Computed values

We ran DFT (r2SCAN) on LaRh3B2 (P6/mmm) and found that its abs. cross section per particle volume (small sphere in water, 400–700 nm) is 16 μm²/μm³ and its abs. cross section per particle volume (small sphere in water, 700–1350 nm) is 4.7 μm²/μm³.
We ran DFT (r2SCAN) on L12 FeNi3 and found that its E_f is -0.13 eV per atom.
When O12Pu3Rb2V (C2/m) is calculated with r2SCAN+U, the NN V–O separation is 1.80 Å, the NN Pu–O separation is 1.87 Å and the NN Rb–O separation is 3.16 Å.
When CaMgSn6 (P4/mmm) is calculated with DFT (r2SCAN), the worst-axis resistivity scaling figure of merit ρ_0 × λ is 15.6 ×10⁻¹⁶ Ω m².
When ordered LaGa0.125Al0.875O3 (Pm-3m) is calculated with DFT (r2SCAN), the E_f is -3.53 eV per atom.
When KCu2ICl2 (P21/m) is calculated with r2SCAN+rVV10, the V/N is 24.4 Å^3/atom.
We ran r2SCAN+U on NiO6PtTa (P4_2nm) and found that its Ni 3d PDOS at E_F (states/eV/Ni atom) is 0.20, its Pt 5d PDOS at E_F (states/eV/Pt atom) is 0.76, its Ta 5d PDOS at E_F (states/eV/Ta atom) is 0.061 and its O 2p PDOS at E_F (states/eV/O atom) is 0.27.
We ran DFT (r2SCAN) on ThIr (Cmcm) and found that its Drude plasma frequency is 5.66 eV, its RMS Fermi velocity is 6.96 ×10⁵ m/s, its ρ·λ is 11.3 ×10⁻¹⁶ Ω m², its minimum plasma frequency is 4.96 eV, its largest principal plasma frequency is 6.27 eV and its ρ × λ (best axis) is 9.25 ×10⁻¹⁶ Ω m².
When Co2Gd2Hg (Cmmm) is calculated with DFT (r2SCAN), the shortest Co–Co bond length is 2.22 Å, the NN Co–Hg separation is 2.89 Å and the NN Gd–Co separation is 2.93 Å.
We ran DFT (r2SCAN) on ordered Ta1.5Nb0.5W (P4/mmm) (remark: metallic, and in good metals electrons carry most of the heat) and found that its Wiedemann–Franz estimate of κ_e at T = 300 K is 53 W m-1 K-1, its K/μ is 3.79, its longitudinal speed of sound is 4.36 km s⁻¹, its shear sound velocity is 1.92 km s⁻¹, its Debye sound velocity v_D is 2.17 km s⁻¹, its Debye temperature (Θ_D) is 250 K and its κ_min is 0.68 W m-1 K-1.
We ran DFT (r2SCAN) on As2BaMnRh (I-4m2) and found that its occupation n_5p per Ba atom is 6.0, its E_F-referenced center of mass of the occupied Ba 5p partial DOS is -13.94 eV, its occupation n_3d per Mn atom is 5.6, its E_F-referenced center of mass of the occupied Mn 3d partial DOS is -3.01 eV, its occupation n_4d per Rh atom is 8.4 and its E_F-referenced center of mass of the occupied Rh 4d partial DOS is -2.81 eV.
When GaInMgO4 (Imma) is calculated with r2SCAN shifted to the HSE06 gap, the static refractive index n(0) is 1.86, the electronic dielectric constant is 3.46, the index of refraction at 589 nm is 1.90, the optical birefringence (λ → ∞) is 0.018, the Δn(589 nm) is 0.017 and the Abbe number is 34.
We ran DFT (r2SCAN) on Bi3GaZr2 (P-4m2) and found that its reflectance at 450 nm is 54 %, its reflectance at 550 nm is 53 %, its reflectance at 633 nm is 49 % and its reflectance at 650 nm is 48 %.
We ran DFT (r2SCAN) on IrNbV2 (Ama2) and found that its reflectance at 450 nm is 63 %, its reflectance at 550 nm is 67 %, its reflectance at 633 nm is 66 % and its reflectance at 650 nm is 67 %.
When C14H14Cl2CoN4 (P2_1) is calculated with r2SCAN+rVV10, the E_f is -0.09 eV per atom.
When AsCsS (C2/m) is calculated with r2SCAN+rVV10, the centre of gravity of the occupied S 3p states with respect to the top of the valence band is -2.16 eV.
When C12H16N2O5 (P-1) is calculated with r2SCAN+rVV10, the occupation n_2p per C atom is 2.7, the centre of gravity of the occupied C 2p states with respect to the top of the valence band is -4.81 eV, the occupation n_1s per H atom is 0.6, the centre of gravity of the occupied H 1s states with respect to the top of the valence band is -5.42 eV, the occupation n_2p per O atom is 4.7 and the centre of gravity of the occupied O 2p states with respect to the top of the valence band is -3.53 eV.
We ran r2SCAN+rVV10 on ZnInAsTe (R3m) and found that its centre of gravity of the occupied As 4s states with respect to the top of the valence band is -10.55 eV, its occupation n_4p per As atom is 4.0, its centre of gravity of the occupied As 4p states with respect to the top of the valence band is -2.42 eV, its occupation n_5s per Te atom is 1.8, its centre of gravity of the occupied Te 5s states with respect to the top of the valence band is -11.26 eV and its occupation n_5p per Te atom is 4.8.
When Ca3Mg4Sr2 (P-3m1) is calculated with DFT (r2SCAN), the E_f is -0.03 eV per atom.
We ran r2SCAN+rVV10 on HoPS2Se2 (P-1) and found that its hole effective mass m_h* at 15° to the [1−1−1] axis is 1.0 m0, its hole effective mass m_h* at 13° to the [11−1] axis is 1.5 m0 and its hole effective mass m_h* at 17° to the [101] axis is 3.5 m0.
When BiCsI6V (P312) is calculated with r2SCAN+U+rVV10, the V/N is 47.7 Å^3/atom.
We ran DFT (r2SCAN) on Ru2YZn3 (P6/mmm) and found that its V/N is 16.4 Å^3/atom.
When Cl2CuFeI2 (P1) is calculated with r2SCAN+U+rVV10 shifted to the HSE06 gap, the static refractive index n(0) is 2.30, the electronic dielectric constant is 5.31, the index of refraction at 589 nm is 3.19, the optical birefringence (λ → ∞) is 0.261, the Δn(589 nm) is 1.134 and the direct-transition absorption onset at α = 1 × 10⁴ cm⁻¹ is 1.95 eV.
We ran r2SCAN+rVV10 shifted to the HSE06 gap on C10H6Cl4GaNSe2 (P-1) and found that its calculated onset energy in excess of the band gap E_g is 0.11 eV, its direct-transition absorption onset at α = 10 × 10⁴ cm⁻¹ is 2.17 eV, its optical absorption coefficient for vertical transitions at a wavelength of 589 nm is 5.3 per μm and its ideal solar conversion efficiency of a 0.5 micron thick PV cell without phonon-assisted absorption is 24.3 %.